r²SCAN+SOC predicts that the (11-20) surface of SrZn3 (space group R-3m) (6.5 Å film) has a surface energy σ of 0.85 J/m^2.